Computed values

formula & space group & case & functional & remark & result \\
\hline
surface-hydroxylated anatase TiO$_{2}$(001) (4.7 OH_t/nm²) & - & Ti atom (in C7H11NTi; bonded to N and 5 C, and to 2 O of the surface) of the adsorbed product of the step O-H* + O-Ti(C5H5)(NMe2)2* → (O)2Ti(C5H5)(NMe2)* + HNMe2 (earlier: TiCp(NMe2)3 binds at O-H and loses NMe2 as HNMe2), surface coverage 0.78 nm⁻² & HSE06 ΔSCF on r²SCAN+rVV10 geometries & its lab check passed, but had no case like this; the real surface's full reconstruction is left out; the product may have lower forms; less sure for a transition metal in a compound & Ti 2p3/2 CLS relative to the substrate component -1.96 eV \\
H at an interstitial site in amorphous InGaZnO$_{4}$ formed by cooling at 3 K/ps & - & 168-atom supercell, sample 3, E$_{F}$ at the CBM, referenced to ½H$_{2}$ & HSE06 & a learned potential made the glass; the activation energy is too high, to judge by measurements & E$_{form}$,min + E$_{mig}$ (long-range), charge +1 0.32 eV \\
AlSb (F-43m) at a substitutional Ge doping level of 5.4×10²⁰ cm⁻³ (Al-site dopant fraction x = 3.12%) & - & regular array of uncharged dopant atoms, r2SCAN+rVV10-optimized cell of the undoped host, spin-orbit effects omitted & r2SCAN & not checked against measurements & conduction band velocity normalized to the undoped band's at the level one electron per dopant would reach (corrected for the dopant array's band folding) 0.96; Bloch character of the unfolded conduction band at the filling level for one electron per dopant atom 79 %; relative Ge weight in conduction-band states at the one-electron-per-dopant filling level 3.5 %; pre-doping CB weight on the replaced atom at E$_{F}$ for 1 e⁻ per dopant 1.4 % \\
amorphous GeSe & - & reaction Ge-Ge + H2 → Ge-H + H-Ge of one molecule with one Ge-Ge bond, at one 2.5 Å bond picked for a low product, with the attacked Ge bonded to 3 Se and 1 Ge, and the leaving Ge to 4 Ge at angles of 82°, 107° and 112° to the bond & r²SCAN+rVV10 & not checked against measurements; a learned potential made the glass & energy of the molecular precursor state relative to the gas-phase molecule plus the empty glass 0.39 eV \\
the aqueous cleavage of the Si-Ge bond of Si(OH)3-Ge(GeH3)3 (a cluster model of SiGe) by HF2⁻ & - & 3 further explicit waters, etchant at 1 mol/L, associative path & LC-ωPBE-D3(BJ)/SMD//B3LYP-D4 & this method missed its lab check; ωB97M-V's barriers for Ge and SiGe are far above those from measured etch rates & Δ‡G at 25 °C (greatest increase from the reactants or any preceding local minimum) 58.0 kJ/mol; log10 k (Eyring, per bond, k in s⁻¹, 25 °C, 1 M etchant) 2.6 \\
Ge(100)-(2×1) passivated with one H per dimer atom, in which 1.6 H/nm² have been swapped for Br & - & lateral cell area of 1.28 nm² & r²SCAN+rVV10 & - & number of broken back bonds per cell 0 \\
HfZrO$_{4}$ & Pc, monoclinic & Y–Ta complex (YZr–TaHf), polar orthorhombic phase, Hf and Zr in alternate (001) planes, charge -1, spin 1/2, about C1 symmetry, nucleus: Y with 7 O at 2.19 to 2.37 Å, part of the defect, 3.71 Å from the atom with the most spin & PBEsol on HSE06 geometries & hardly checked against measurements for such a metal; the isotropic part lacks core polarization & ⁸⁹Y isotropic hyperfine coupling constant -0.10 MHz; ⁸⁹Y dipolar hyperfine coupling constant T (A∥ = A$_{iso}$ + 2T) -0.10 MHz \\
LaAlO$_{3}$ glass & - & reaction Al-O + H2 → Al-H + H-O of one molecule with one Al-O bond, for one 1.76 Å Al–O bond chosen for a low-energy transition state, attacked Al bonded to 4 O, leaving O bonded to 1 Al and 3 La at 84°, 123° and 131° to that bond & transition-state theory on r²SCAN+rVV10 & not checked against measurements; a learned potential made the glass; other bonds change too; the search is unsure in glasses with a metal; the attacked bond doesn't fully break; a higher saddle may lie on the way; no tunnelling or back reaction & log₁₀ k$_{eff}$ (effective rate per bond in s⁻¹, equilibrium with 1 bar gas, 400 °C) -1.2; log₁₀ k$_{eff}$ (effective rate per bond in s⁻¹, equilibrium with 1 bar gas, 900 °C) 2.1 \\
the reaction Ru(dmbd)(CO)3* → Ru(CH3C(CH)C(CH2)CH3)(CO)3* + H* on Ru(0001) precovered with 7.5 NH per nm² & - & 1.59 nm² cell, dmbd: 2,3-dimethylbutadiene & optB88-vdW//rev-vdW-DF2 & the same calculation in rev-vdW-DF2 missed its lab check on clean surfaces' barriers; the layer has a lower arrangement that the search missed & saddle-point energy with respect to the gaseous reactant -1.70 eV \\
m-HfO$_{2}$ & - & Li–La complex (Li$_{i}$–La$_{Hf}$), charge +2, spin 1, about C1 symmetry, nucleus: O with 3 Hf at 2.11 to 2.26 Å, 1 O at 2.22 Å and 1 Li at 2.26 Å, 2.22 Å from the atom with the most spin & PBEsol on HSE06 geometries & - & ¹⁷O Fermi contact term -19.6 MHz; ¹⁷O dipolar hyperfine coupling T (A∥ = a$_{iso}$ + 2T) -28.6 MHz; ¹⁷O quadrupolar coupling constant C$_{Q}$ -5.76 MHz; atomic spin population (Voronoi partitioning) 0.368 electrons \\
GaSb & F-43m, cubic & compressed along the [100] axis, cell otherwise free to relax & r2SCAN & - & lateral strain ε$_{lat}$ parallel to [010] at 12% axial shortening 4.4 %; lateral strain ε$_{lat}$ parallel to [010] at 14% axial shortening 5.4 %; lateral strain ε$_{lat}$ parallel to [010] at 16% axial shortening 6.3 %; lateral strain ε$_{lat}$ parallel to [010] at 18% axial shortening 7.3 %; lateral strain ε$_{lat}$ parallel to [010] at 20% axial shortening 8.3 % \\
a-In-Zn-O (cation ratio In:Zn = 5:1) & - & O atom (neighbours In at 2.12 Å (which has 5 O), In at 2.18 Å (5 O), In at 2.18 Å (6 O), In at 2.24 Å (6 O)), sample 5, generated by quenching, no defect introduced, smeared by 1 eV, energy axis anchored to the peak position measured for ZnO & r²SCAN with half a core hole & not checked against measurements; a learned potential made the glass & O K-edge absorption cross section at the 1st of 3 peaks 1.20 Mb; absolute height of the 2nd of 3 peaks in the oxygen K-edge absorption spectrum 0.67 Mb; photoabsorption cross-section σ at the 3rd of 3 O K-edge peaks 0.92 Mb \\